Calculated properties

| Compound | Symmetry | Case | Theory | Result |
|---|---|---|---|---|
| Mg12CdAgIn2 | I4/mmm | - | GGA-PBE | crystallographic density Dx 3.490 g/cm3; ⟨dNN⟩ 3.108 angstrom; unit cell dimension a 6.288 angstrom; lattice constant c 17.84 angstrom; average distance between Ag and its 12 nearest neighbours 3.108 angstrom; average distance between Cd and its 12 nearest neighbours 3.135 angstrom |
| SnZnSe2 | R3m | nanosheet, 1-layer slab | MACE-MPA-0+D3(BJ) (machine-learned potential) | ΔEf -0.33 eV per atom |
| GeSi2O6 | C2 | - | r²SCAN | unit cell dimension a 8.650 angstrom; b-axis lattice constant 4.904 angstrom; lattice constant c 5.496 angstrom |
| GaAl5N6 | R3 | Si substituting for Al (site 3 of 3), 1 in 20 | LDA | computed maximum bandgap in the neighbourhood of the Fermi energy 3.543 eV; computed HOMO-LUMO gap 0.000 eV |